We ran r²SCAN on V3Ti5Si8 in Cmmm (+1% uniaxial strain parallel to [001]) and found that its N(E) within ~0.4 eV of EF is 0.632 states/eV per atom.
We ran PBEsol on In8Mn4La in I4/mmm and found that its N(E) within ~0.4 eV of EF is 0.675 states/eV per atom, its spin polarisation near the Fermi level is -36.22 % and its largest local spin magnetic moment μ_spin is 2.716 μB.
When pyrite-type FeTe2 in Pa-3 is calculated with r²SCAN (remark: doubtful: the average over energy may be far from the value at the Fermi level itself, and can even change the other way), the N(E) within ~0.4 eV of EF is 0.171 states/eV per atom.
When Hf3Ti2MoN6 in Pm (-2.4% biaxial strain in the (010) plane, other dimensions held) is calculated with PBEsol, the N(E) within ~0.4 eV of EF is 0.359 states/eV per atom, the E(ε) − E(0) is 27.57 meV/atom and the mean in-plane stress (negative in compression) is -18.47 GPa.
We ran r²SCAN on a sheet of AgF2 and found that its N(E) within ~0.4 eV of EF is 0.616 states/eV per atom.
We ran PBEsol on Hf2ZrTaO8 in Pmm2 (+1% biaxial strain in the (001) plane, other dimensions held) (remark: doubtful) and found that its N(E) within ~0.4 eV of EF is 0.290 states/eV per atom.
We ran LDA on PdSe in P42/m and found that its N(E) within ~0.4 eV of EF is 0.235 states/eV per atom.
When ordered PdNi3Ge3.5Si0.5 in Pm (under biaxial strain of +0.5% in the (001) plane) is calculated with r²SCAN, the N(E) within ~0.4 eV of EF is 0.291 states/eV per atom, the E(ε) − E(0) is 0.385 meV/atom and the mean in-plane stress (negative in compression) is 1.147 GPa.
We ran SCAN on Mn3NiCu2Al6 in P2/m (at 6 GPa) and found that its N(E) within ~0.4 eV of EF is 0.387 states/eV per atom, its spin polarisation near the Fermi level is -5.55 % and its largest local spin magnetic moment μ_spin is 2.501 μB.
When MoReSn2S8 in Pmm2 (+0.5% uniaxial strain along [001]) is calculated with LDA, the N(E) within ~0.4 eV of EF is 0.356 states/eV per atom.
We ran AM05 on Nb5HfCN5 in P4mm and found that its N(E) within ~0.4 eV of EF is 0.439 states/eV per atom.
We ran r²SCAN+D3(BJ) on Mo2SeTe3 in Pm (+2% biaxial strain in the (001) plane, other dimensions held) and found that its N(E) within ~0.4 eV of EF is 0.333 states/eV per atom, its E(ε) − E(0) is 10.02 meV/atom and its mean in-plane stress (negative in compression) is 3.313 GPa.
We ran revPBE on Ni6Ca2P5 in I4/mmm and found that its N(E) within ~0.4 eV of EF is 0.554 states/eV per atom.
When ZrVPt2Si2 in Pmn21 (no spin) is calculated with LAK, the N(E) within ~0.4 eV of EF is 0.541 states/eV per atom.
We ran rev-vdW-DF2 on ReMoW2S8 in P-6m2 and found that its N(E) within ~0.4 eV of EF is 0.254 states/eV per atom.
When Al3N2P in P3m1 is calculated with LAK, the N(E) within ~0.4 eV of EF is 0.041 states/eV per atom.
We ran LDA on Sn2Si4C5Ge in P3m1 (+2% biaxial strain in the (0001) plane) (remark: doubtful) and found that its N(E) within ~0.4 eV of EF is 0.178 states/eV per atom.
We ran SCAN on ordered Hf0.5Zr0.5AsP in Pm (-2.4% uniaxial strain parallel to [100]) and found that its N(E) within ~0.4 eV of EF is 0.165 states/eV per atom.
We ran LDA on W2TaN3 in C2/m (at p = 7.5 GPa) and found that its N(E) within ~0.4 eV of EF is 0.520 states/eV per atom.
We ran LDA on ordered Zr0.375Ti0.625Si in Pmm2 (at p = 4 GPa) and found that its N(E) within ~0.4 eV of EF is 0.583 states/eV per atom.
When Au2NiO4 in I4_1/a (under biaxial strain of -0.5% in the (001) plane) is calculated with PBE (remark: doubtful), the N(E) within ~0.4 eV of EF is 0.409 states/eV per atom.
We ran PBE on CaTi4S8 in R-3m and found that its N(E) within ~0.4 eV of EF is 0.464 states/eV per atom.
When SnSi3 in P3m1 (+1.5% shear strain between [11-20] and [0001]) is calculated with r²SCAN, the N(E) within ~0.4 eV of EF is 0.140 states/eV per atom, the E(ε) − E(0) is 0.642 meV/atom and the τ_shear is 0.590 GPa.
We ran PBE on CoSrSeO2 in P4/mmm (constrained to the SrCoSO2 lattice) (remark: doubtful: the average over energy may be far from the value at the Fermi level itself, and can even change the other way) and found that its N(E) within ~0.4 eV of EF is 0.758 states/eV per atom.